Calculated properties

rhombohedral ScAlO₃ (scandium aluminate) (space group R3c, #161) | PBE | m_h* (harmonic average over directions): 1.116 m_0
trigonal InGaS₂ (space group P3̄m1, #164) | r2SCAN+rVV10 | m_h* (harmonic average over directions): 0.403 m_0
monoclinic SnPtSe₄ (space group C2/m, #12) | r2SCAN+rVV10 (remark: doubtful) | m_h* (harmonic average over directions): 0.443 m_0
monoclinic Se₂S (space group C2, #5) | rev-vdW-DF2 (remark: doubtful) | m_h* (harmonic average over directions): 0.328 m_0
monoclinic Zr₂SnGeSi₂N₈ (space group Pm, #6) | PBEsol (remark: doubtful) | m_h* (harmonic average over directions): 1.464 m_0
tetragonal MgCd₂ZnTe₄ (space group I4̄, #82) | LDA | m_h* (harmonic average over directions): 0.215 m_0 | G_H: 16.67 GPa | isotropic Young's modulus in the Voigt–Reuss–Hill (VRH) scheme: 44.70 GPa | elastic constant C11: 60.24 GPa | elastic constant C12: 39.94 GPa | elastic constant C13: 39.86 GPa
Sn2GeSe6 (space group C2/m), sheet, 2 layers | SCAN | m_h* (harmonic average over directions): 0.338 m_0
Al2Ga4P2As3Sb (space group Cm) | LDA | m_h* (harmonic average over directions): 0.168 m_0